{"compound": "tetragonal germania", "system": "point defect Sc_Ge, charge 0, spin 1/2, about Cs symmetry, nucleus: Ge with 6 O at 1.83 to 1.97 Å, 1.97 Å from the atom with the most spin", "method": "DD-PBE0 on HSE06 geometries", "quadrupole coupling eQVzz/h of ⁷³Ge [MHz]": 17.6, "net spin on the atom (in its Voronoi cell) [electrons]": -0.008}